HSE06 gives PbGe3Te8 (P422) (remark: doubtful: the cell and its end members may not have kept one structure) an alloy formation enthalpy from the I4/mcm parent compounds PbTe<sub>2</sub> and GeTe<sub>2</sub> of 9.361 meV/atom.
r²SCAN gives PbGeTe4 (I422) (remark: doubtful: the cell and its end members may not have kept one structure) an alloy formation enthalpy from the I4/mcm parent compounds PbTe<sub>2</sub> and GeTe<sub>2</sub> of 29.18 meV/atom.